Calculated properties

Within LAK on r2SCAN geometries, an O atom (bonded to 4 Zn; 3.06 Å from the defect) at an O vacancy holding one H (charge +1; as H on metal; the missing O was bonded to 4 Zn; nearest metals Zn at 1.8 Å, Zn at 1.8 Å, Zn at 2.0 Å, Zn at 2.4 Å and Zn at 3.1 Å) in a-InZnO (In:Zn = 1:2) (remark: such values missed their lab check; a learned potential made the glass) is found to have a ¹⁷O NMR quadrupolar coupling parameter C_Q of -2.41 MHz.

An O atom (bonded to 2 Ga and 1 Zn; 3.73 Å from the defect) at interstitial H (charge +1; as a hydroxyl; nearest metals Ga at 2.4 Å, Ga at 2.5 Å, Ga at 2.5 Å, Zn at 3.0 Å and Ga at 3.1 Å) in a-GaZnO (Ga:Zn = 5:1) was studied in LAK on r2SCAN geometries (remark: such values missed their lab check; a learned potential made the glass), where its ¹⁷O NMR quadrupolar coupling parameter C_Q equals 5.41 MHz.

Within LAK on r2SCAN geometries, an O atom (bonded to 4 Zn; 2.70 Å from the defect) at an O vacancy holding one H (charge -1; as H on metal; the missing O was bonded to 1 Ga and 3 Zn; nearest metals Ga at 1.8 Å, Zn at 2.1 Å, Zn at 2.2 Å, Zn at 2.8 Å and Zn at 3.2 Å) in amorphous Ga-Zn oxide (Ga:Zn = 1:2) (remark: such values missed their lab check; a learned potential made the glass; metals trap two of the electrons, and in HSE06 such forms are almost never as stable as charge +1) is found to have a ¹⁷O NMR quadrupolar coupling parameter C_Q of -2.49 MHz.

Within r2SCAN with semicore states, an O atom (bonded to 1 In, 2 Ga and 1 Zn at 1.89 to 2.33 Å) in amorphous InGaZnO_x (In/Ga/Zn molar ratio 2/3/1) (defect-free quenched configuration #4) (remark: such values missed their lab check; a learned potential made the glass) is found to have a ¹⁷O NMR quadrupolar coupling parameter C_Q of -2.81 MHz.

Within r2SCAN with semicore states, an O atom (bonded to 4 In at 2.11 to 2.49 Å) (the higher in coupling of 2 such) in amorphous In-Zn oxide (In:Zn = 5:1) (defect-free, quenched sample 5) (remark: such values missed their lab check; a learned potential made the glass) is found to have a ¹⁷O NMR quadrupolar coupling parameter C_Q of 2.94 MHz.

Within LAK on r2SCAN geometries, an O atom (bonded to 2 Ga and 1 Zn; to 3 Ga and 1 Zn without the defect; 2.79 Å from the defect) at an O vacancy with one H 3.9 Å away (charge -1; as H on metal; the missing O was bonded to 1 In and 2 Ga; the metals nearest to the vacant site are In at 1.4 Å, Ga at 1.7 Å, Zn at 2.2 Å, Ga at 2.8 Å and Zn at 3.6 Å) in amorphous InGaZnO_x (In/Ga/Zn molar ratio 1/2/1) (remark: such values missed their lab check; a learned potential made the glass; metals trap two of the electrons, and in HSE06 such forms are almost never as stable as charge +1) is found to have a ¹⁷O NMR quadrupolar coupling parameter C_Q of 4.49 MHz.

An O atom (bonded to 1 In, 1 Ga and 2 Zn; 3.09 Å from the defect) at an O vacancy holding one H (charge -1; as H on metal; the missing O was bonded to 2 In and 1 Ga; nearest metals Ga at 1.6 Å, In at 1.6 Å, In at 2.8 Å, Ga at 3.2 Å and Zn at 3.5 Å) in amorphous InGaZnO_x (In/Ga/Zn molar ratio 2/1/2) was studied in r2SCAN (remark: such values missed their lab check; a learned potential made the glass; it may ionize in a larger cell; metals trap two of the electrons, and in HSE06 such forms are almost never as stable as charge +1; the sign means little, as η is near 1), where its ¹⁷O NMR quadrupolar coupling parameter C_Q equals -1.62 MHz and its asymmetry parameter of the nuclear quadrupole interaction equals 0.93.

An O atom (bonded to 1 In and 3 Zn at 1.97 to 2.22 Å) in a-InZnO (In:Zn = 2:1) (defect-free quenched configuration #4) was studied in r2SCAN with semicore states (remark: such values missed their lab check; a learned potential made the glass; the sign means little, as η is near 1), where its ¹⁷O NMR quadrupolar coupling parameter C_Q equals -1.88 MHz.